Calculated properties

Ge3Si3N8 [Pm, monoclinic]
functional: DFT-PBEsol
hole mass (harmonic mean over directions): 1.230 m_e

HfSnSSe3 [P3m1, trigonal], at 4.5 GPa
functional: PET-OMat-S+D3(BJ) (machine-learned potential)
remark: without LO-TO splitting
highest zone-center phonon: 338 cm-1

PbSnI6, two-dimensional structure, +4.8% biaxial strain in its plane
functional: HSE06+D3(BJ)
electron affinity: 5.06 eV

wurtzite GaSb [P63mc], -1.5% uniaxial strain along [0001]
functional: vdW-DF-cx
lowest optical phonon at the zone centre (negative if imaginary): 32.66 cm⁻¹

BiSb3SeTe5 [R3m, rhombohedral]
functional: PBE+D3(BJ)
calculated band gap: 0.00 eV

NiCu [P-6m2, hexagonal]
functional: WC
mean Fermi velocity: 3.442 10⁵ m/s

Zn2SiGeSb4 [Pc, monoclinic]
functional: MACE-MPA-0 (machine-learned potential)
remark: without LO-TO splitting
highest zone-center phonon: 312 cm-1

H2O [Cmc21]
functional: r2SCAN+D3(BJ)
formation energy: -1.08 eV/atom
expt.: H2O (ice I (hexagonal), P63/mmc): formation enthalpy -292.72 kJ/mol (273 K)